Task: estimate the r²SCAN result for Nd3CoGaSe7 [P6_3, No. 173].
Answer: total magnetic moment without the 4f contribution 0.00 μB per formula unit

Q: What does r²SCAN give for BaPrMn2O5 [P4/mmm, No. 123]?
A: The total magnetic moment without the 4f contribution is 0.00 μB per formula unit.